Simulation summary

* Na<sub>2</sub>Ni<sub>3</sub>S<sub>4</sub> (Fmmm, orthorhombic): r²SCAN ion-clamped dielectric constant 7.98, wavenumber of the softest optical phonon 41 1/cm, maximum phonon frequency ω<sub>max</sub> at Γ (with NAC) 387 1/cm, frequency of Na vibrating in phase with its periodic images 105 1/cm
* lead scandium antimonate (Pb<sub>2</sub>ScSbO<sub>6</sub>) (R3, rhombohedral): r²SCAN ion-clamped dielectric constant 5.41, frequency of the lowest Γ-point optical mode 45 1/cm, maximum phonon frequency ω<sub>max</sub> at Γ (with NAC) 765 1/cm, average frequency of the IR-active modes 54 1/cm
* lithium hexafluorosilicate (Li<sub>2</sub>SiF<sub>6</sub>) (Immm, orthorhombic): r²SCAN ion-clamped dielectric constant 1.69
* Tl2ZrTeO6 (Fm-3m): r²SCAN ion-clamped dielectric constant 5.65, frequency of the lowest Γ-point optical mode 80 1/cm, maximum phonon frequency ω<sub>max</sub> at Γ (with NAC) 764 1/cm
* ZrV<sub>2</sub>O<sub>6</sub>Br<sub>2</sub> (P-3m1, trigonal): r²SCAN ion-clamped dielectric constant 4.17, wavenumber of the softest optical phonon 68 1/cm, maximum phonon frequency ω<sub>max</sub> at Γ (with NAC) 993 1/cm, greatest of the three principal refractive indices 2.08, max. principal BEC of Zr 8.52 e
* tetragonal PtNa2Cl4 (P4/m, tetragonal): r²SCAN ion-clamped dielectric constant 2.91, wavenumber of the softest optical phonon 33 1/cm, maximum phonon frequency ω<sub>max</sub> at Γ (with NAC) 330 1/cm, frequency of Na vibrating in phase with its periodic images 125 1/cm
* barium thiocyanate (Ba(SCN)<sub>2</sub>) (Pnnm, orthorhombic): PBEsol ion-clamped dielectric constant 3.31, frequency of the lowest Γ-point optical mode -7 1/cm, maximum phonon frequency ω<sub>max</sub> at Γ (with NAC) 2101 1/cm
* KOCN (Ima2): r²SCAN ion-clamped dielectric constant 2.29, frequency of the lowest Γ-point optical mode 99 1/cm, maximum phonon frequency ω<sub>max</sub> at Γ (with NAC) 2255 1/cm
* cubic rubidium hexafluorogermanate (Fm-3m, cubic): r²SCAN ion-clamped dielectric constant 1.95, frequency of the lowest Γ-point optical mode 72 1/cm, maximum phonon frequency ω<sub>max</sub> at Γ (with NAC) 633 1/cm
* NaLa<sub>5</sub>Ti<sub>5</sub>O<sub>18</sub> (R3, rhombohedral): r²SCAN ion-clamped dielectric constant 5.55, frequency of the lowest Γ-point optical mode 59 1/cm, maximum phonon frequency ω<sub>max</sub> at Γ (with NAC) 808 1/cm, average frequency of the IR-active modes 103 1/cm
* NaSrCoH<sub>6</sub> (F-43m, cubic): r²SCAN ion-clamped dielectric constant 3.50, frequency of the lowest Γ-point optical mode 155 1/cm, maximum phonon frequency ω<sub>max</sub> at Γ (with NAC) 1840 1/cm
* K<sub>11</sub>Na<sub>10</sub>Cl<sub>21</sub> (Imm2, orthorhombic): r²SCAN ion-clamped dielectric constant 2.35
* CaTb<sub>4</sub>Si<sub>3</sub>O<sub>13</sub> (P6<sub>3</sub>, hexagonal): r²SCAN ion-clamped dielectric constant 3.43, wavenumber of the softest optical phonon 37 1/cm, maximum phonon frequency ω<sub>max</sub> at Γ (with NAC) 1045 1/cm, width of the range with a negative dielectric constant within the 770–1250 cm⁻¹ window 43 1/cm
* Rb2GeI2Br2 (Fmm2): r²SCAN ion-clamped dielectric constant 4.79
* ScSF (Pmmn): r²SCAN ion-clamped dielectric constant 4.60
* hexagonal perovskite cesium magnesium chloride: r²SCAN ion-clamped dielectric constant 2.61, frequency of the lowest Γ-point optical mode 35 1/cm, maximum phonon frequency ω<sub>max</sub> at Γ (with NAC) 380 1/cm, average frequency of the IR-active modes 57 1/cm
* KCuThTe<sub>3</sub> (Cmcm, orthorhombic): r²SCAN ion-clamped dielectric constant 6.86, frequency of the lowest Γ-point optical mode 28 1/cm, maximum phonon frequency ω<sub>max</sub> at Γ (with NAC) 173 1/cm
* matlockite (PbClF) (P4/nmm): r²SCAN ion-clamped dielectric constant 4.29, frequency of the lowest Γ-point optical mode 43 1/cm, maximum phonon frequency ω<sub>max</sub> at Γ (with NAC) 352 1/cm, average frequency of the IR-active modes 71 1/cm
* zinc ultraphosphate (ZnP<sub>4</sub>O<sub>11</sub>) (P2<sub>1</sub>/c, monoclinic): r²SCAN ion-clamped dielectric constant 2.48, wavenumber of the softest optical phonon 34 1/cm, maximum phonon frequency ω<sub>max</sub> at Γ (with NAC) 1410 1/cm, Pekar factor 1/ε<sub>∞</sub> − 1/ε_0 0.220
* AgAuBr<sub>4</sub> (I4/mcm, tetragonal): r²SCAN ion-clamped dielectric constant 7.74
* rhombohedral CaSiF6 (R3): r²SCAN ion-clamped dielectric constant 1.94, frequency of the lowest Γ-point optical mode 54 1/cm, maximum phonon frequency ω<sub>max</sub> at Γ (with NAC) 841 1/cm
* Ca<sub>2</sub>PdTiO<sub>6</sub> (P2<sub>1</sub>/m, monoclinic): r²SCAN ion-clamped dielectric constant 8.13, frequency of the lowest Γ-point optical mode 108 1/cm, maximum phonon frequency ω<sub>max</sub> at Γ (with NAC) 764 1/cm, average frequency of the IR-active modes 144 1/cm
* Cs2LiScCl6 (Fm-3m): r²SCAN ion-clamped dielectric constant 3.03
* PO2 (Fdd2): HSE06 ion-clamped dielectric constant 2.46, frequency of the lowest Γ-point optical mode 34 1/cm, maximum phonon frequency ω<sub>max</sub> at Γ (with NAC) 1385 1/cm